Computed values

At the r²SCAN+rVV10 level, the reaction MoCl5 → MoCl4* + Cl* on aminated monoclinic HfO2(001), with 3.8 bridging NH2 and 3.8 bridging OH per nm² (1.06 nm² cell) (remark: this method missed its lab check on barriers; a higher saddle may lie on the way; an unconfirmed saddle; the saddle may be that of another motion; the slab has a lower form) shows a transition-state energy (relative to the separated reactants) of -1.91 eV.